| Compound | Symmetry | System | Functional | Result |
|---|---|---|---|---|
| IrWO5 | I4mm | - | DFT (PBEsol) | mean nearest-neighbor separation 1.842 Å; cell length a 5.234 Å |
| calcium aluminum oxide (CaAl2O4) | #11 | +2.4% uniaxial deformation along [100], cell otherwise fixed | DFT (r2SCAN) | mean nearest-neighbor separation 1.963 Å; minimum distance from O to its nearest neighbors 1.893 Å; maximum distance from O to its first-shell neighbors 2.019 Å |
| AuRbH2I4 | #23 | at the lattice parameters of RbAgH2I4 | DFT (r2SCAN) | mean nearest-neighbor separation 2.273 Å; average nearest-neighbor distance at the 4-coordinate Au site 2.834 Å |
| ordered Cd0.4Zn0.6Se0.6Te0.2S0.2 | #8 | at the lattice parameters of Mg2Zn3Se3TeS | hybrid DFT (HSE06) | mean nearest-neighbor separation 2.460 Å; average nearest-neighbor distance at the 4-coordinate Cd site 2.643 Å |
| ZnAg2SiS3Se | #8 | at the lattice parameters of Ag2CdSiS3Se | hybrid DFT (HSE06) | mean nearest-neighbor separation 2.326 Å; average nearest-neighbor distance at the 4-coordinate Zn site 2.498 Å |
| Al6P2AsSb3 | #156 | +3% biaxial strain parallel to (11-20), zero out-of-plane strain | DFT (r2SCAN) | mean nearest-neighbor separation 2.535 Å; minimum distance from As to its nearest neighbors 2.534 Å; maximum distance from As to its first-shell neighbors 2.572 Å |
| Sr2BaAl intermetallic | #99 | at the lattice parameters of Sr2CaAl | DFT (PBEsol) | mean nearest-neighbor separation 3.463 Å; average nearest-neighbor distance at the 13-coordinate Ba site 3.828 Å |
| TiSiC2 | #186 | at the lattice parameters of HfSiC2 | DFT (r2SCAN) | mean nearest-neighbor separation 1.983 Å; average nearest-neighbor distance at the 4-coordinate Ti site 2.086 Å |
| Y2O2BrI | P4mm | +6.75% shear strain between [110] and [001] | HSE06+D3 | mean nearest-neighbor separation 2.551 Å; minimum distance from O to its nearest neighbors 2.220 Å; maximum distance from O to its first-shell neighbors 2.224 Å |
| α-AlAgO2 | - | under +1.5% shear between [0001] and [11-20] | DFT (r2SCAN) | mean nearest-neighbor separation 1.965 Å; minimum distance from Al to its nearest neighbors 1.917 Å; maximum distance from Al to its first-shell neighbors 1.918 Å |
| barium tin iodide (Ba2SnI6) | #12 | at the lattice parameters of Sr2SnI6 | r2SCAN+rVV10 | mean nearest-neighbor separation 3.258 Å; average nearest-neighbor distance at the 6-coordinate Ba site 3.423 Å |
| Sc2GeSe | #166 | at the lattice parameters of Sc2GeS | DFT (r2SCAN) | mean nearest-neighbor separation 2.671 Å; average nearest-neighbor distance at the 6-coordinate Se site 2.731 Å |
| Ga3BP3As | #38 | at the lattice parameters of Ga3BP3Sb | DFT (r2SCAN) | mean nearest-neighbor separation 2.225 Å; average nearest-neighbor distance at the 4-coordinate As site 2.403 Å |
| ordered Cs0.25K0.75H | #139 | +2.4% biaxial strain parallel to (001), zero out-of-plane strain | DFT (r2SCAN) | mean nearest-neighbor separation 2.857 Å; minimum distance from Cs to its nearest neighbors 3.029 Å; maximum distance from Cs to its first-shell neighbors 3.112 Å |
| Ti2PdNi3Al2 | P-4m2 | +1.5% shear strain between [001] and [100] | DFT (r2SCAN) | mean nearest-neighbor separation 2.527 Å; minimum distance from Pd to its nearest neighbors 2.571 Å; maximum distance from Pd to its first-shell neighbors 2.630 Å |
| LaPd2Ga intermetallic | #166 | at the lattice parameters of LaPd2Sn | DFT (r2SCAN) | mean nearest-neighbor separation 2.791 Å; average nearest-neighbor distance at the 6-coordinate Ga site 2.738 Å |